rhombohedral Sn2SSe in R-3m, no. 166, -2% biaxial strain in the (10-10) plane
functional: PET-OMAD-S (machine-learned potential)
strain energy: 3.866 meV/atom
average in-plane stress (tensile positive): -1.230 GPa

orthorhombic Pb2ZrTiO6 (PZT 50/50) in Pmm2, no. 25, -4.5% uniaxial strain along [010], other dimensions held
functional: SevenNet-0 (machine-learned potential)
strain energy: 18.73 meV/atom
stress along the uniaxial loading direction (positive for tension): -9.513 GPa

rhombohedral SrCa2P2O8 in R-3m, no. 166, +3.6% uniaxial strain along [0001]
functional: PET-OMAD-S (machine-learned potential)
strain energy: 7.766 meV/atom
stress along the uniaxial loading direction (positive for tension): 5.605 GPa

orthorhombic Zr3HfO8 in Pmm2, no. 25, -1.6% uniaxial strain along [010]
functional: MACE-MPA-0 (machine-learned potential)
strain energy: 1.560 meV/atom
stress along the uniaxial loading direction (positive for tension): -2.710 GPa

AlSb in F-43m, +3% uniaxial strain along [001], other dimensions held
functional: DFT-PBEsol
strain energy: 6.545 meV/atom
stress along the uniaxial loading direction (positive for tension): 2.338 GPa

monoclinic NiPt3Si4 in Pm, no. 6, +1% biaxial strain in the (001) plane
functional: PET-OMat-S (machine-learned potential)
strain energy: 2.298 meV/atom
average in-plane stress (tensile positive): 2.487 GPa

hexagonal Pt4GeV in P-6m2, no. 187, +1.2% biaxial strain in the (0001) plane
functional: MACE-MPA-0 (machine-learned potential)
strain energy: 4.501 meV/atom
average in-plane stress (tensile positive): 3.857 GPa

orthorhombic TiSiO4 (titanium orthosilicate) in Cmmm, no. 65, +1% biaxial strain in the (001) plane, other dimensions held
functional: rigid-ion Morse (force field)
strain energy: 3.292 meV/atom
average in-plane stress (tensile positive): 5.457 GPa

orthorhombic Ti3HfO8 in C222, no. 21, -1% biaxial strain in the (001) plane
functional: GFN1-xTB (tight binding)
strain energy: 1.311 meV/atom
average in-plane stress (tensile positive): -1.938 GPa

rock-salt indium nitride, -0.8% uniaxial strain along [001]
functional: MACE-MPA-0 (machine-learned potential)
strain energy: 0.542 meV/atom
stress along the uniaxial loading direction (positive for tension): -1.689 GPa

monoclinic Cd4Mg3SeTe6 in Cm, no. 8, -1% biaxial strain in the (001) plane
functional: DFT-PBEsol
strain energy: 1.107 meV/atom
average in-plane stress (tensile positive): -0.496 GPa

monoclinic Sn2Hf2S7Se in Cm, no. 8, +2% uniaxial strain along [001]
functional: DFT-r2SCAN
strain energy: 1.871 meV/atom
stress along the uniaxial loading direction (positive for tension): 1.307 GPa

cubic RbCdF3 (rubidium cadmium fluoride) in Pm-3m, no. 221, -1.5% biaxial strain in the (110) plane
functional: RPBE
strain energy: 2.475 meV/atom
average in-plane stress (tensile positive): -1.205 GPa

zinc-blende ZnS in F-43m, no. 216, -1% uniaxial strain along [111]
functional: DFT-PBEsol
strain energy: 0.810 meV/atom
stress along the uniaxial loading direction (positive for tension): -1.215 GPa

CaZrCo4Si4 in C2/m, -2.25% uniaxial strain along [010]
functional: PET-OMat-S (machine-learned potential)
strain energy: 4.469 meV/atom
stress along the uniaxial loading direction (positive for tension): -4.412 GPa

CoNiCu in P3m1, -1.6% uniaxial strain along [11-20]
functional: MACE-MPA-0 (machine-learned potential)
strain energy: 2.098 meV/atom
stress along the uniaxial loading direction (positive for tension): -3.850 GPa

orthorhombic Ca3SiSe in Imma, no. 74, -1% biaxial strain in the (001) plane
functional: MACE-MPA-0+D3(BJ) (machine-learned potential)
strain energy: 0.781 meV/atom
average in-plane stress (tensile positive): -0.442 GPa

HfZrO4 in Pc, -1.5% biaxial strain in the (001) plane, other dimensions held
functional: DFT-PBE
strain energy: 8.133 meV/atom
average in-plane stress (tensile positive): -7.881 GPa

galena (lead sulfide), +3% uniaxial strain along [110], other dimensions held
functional: DFT-PBEsol
strain energy: 6.658 meV/atom
stress along the uniaxial loading direction (positive for tension): 2.791 GPa

tetragonal strontium titanate, +1.5% biaxial strain in the (001) plane, other dimensions held
functional: rigid-ion Morse (force field)
remark: doubtful
strain energy: 6.138 meV/atom
average in-plane stress (tensile positive): 5.202 GPa

hexagonal La2SSe2 in P-6m2, no. 187, +2.4% biaxial strain in the (10-10) plane
functional: PET-MAD-S 1.6+D3(BJ) (machine-learned potential)
strain energy: 6.401 meV/atom
average in-plane stress (tensile positive): 1.278 GPa

trigonal Al10MoW in P312, no. 149, +2% uniaxial strain along [11-20]
functional: MACE-MPA-0 (machine-learned potential)
strain energy: 3.563 meV/atom
stress along the uniaxial loading direction (positive for tension): 3.751 GPa

beta-silicon nitride, +3.6% biaxial strain in the (0001) plane
functional: DFT-PBEsol
strain energy: 44.53 meV/atom
average in-plane stress (tensile positive): 18.22 GPa

gamma-Nb4N3 in I4/mmm, +1.5% biaxial strain in the (110) plane
functional: PET-OMat-S (machine-learned potential)
strain energy: 7.602 meV/atom
average in-plane stress (tensile positive): 6.345 GPa

hexagonal Pt6Ge2Si in P-6, no. 174, -1.6% biaxial strain in the (11-20) plane
functional: MACE-MPA-0 (machine-learned potential)
strain energy: 1.876 meV/atom
average in-plane stress (tensile positive): -1.191 GPa

CoWP in Pnma, -1.5% biaxial strain in the (001) plane
functional: CHGNet 0.3.0 (machine-learned potential)
remark: doubtful: it relaxed to a cell whose proportions differ from the given one's by over 8%
strain energy: 2.043 meV/atom
average in-plane stress (tensile positive): -1.750 GPa

cubic AgLuCs2I6 in Fm-3m, no. 225, +2.25% shear strain between [110] and [001]
functional: DFT-PBEsol
strain energy: 0.513 meV/atom
shear stress: 0.177 GPa

trigonal MoWS4 in P-3m1, no. 164, +1% biaxial strain in the (0001) plane
functional: SevenNet-0+D3(BJ) (machine-learned potential)
strain energy: 3.129 meV/atom
average in-plane stress (tensile positive): 2.834 GPa

trigonal ZrHfSe4 in P-3m1, no. 164, +2.25% biaxial strain in the (0001) plane, other dimensions held
functional: PET-OMat-S+D3(BJ) (machine-learned potential)
strain energy: 10.46 meV/atom
average in-plane stress (tensile positive): 2.924 GPa

monoclinic Li6S2HI in C2, no. 5, -3% biaxial strain in the (001) plane
functional: DFT-PBEsol
strain energy: 5.345 meV/atom
average in-plane stress (tensile positive): -1.506 GPa

tetragonal Zr2Hf3O10 in I4/mmm, no. 139, +3% biaxial strain in the (001) plane
functional: DFT-r2SCAN
remark: doubtful: two programs disagree under PBEsol
strain energy: 37.06 meV/atom

trigonal ZnMgO2 in P3m1, no. 156, +1% biaxial strain in the (0001) plane
functional: PET-OMat-S (machine-learned potential)
strain energy: 1.525 meV/atom
average in-plane stress (tensile positive): 1.937 GPa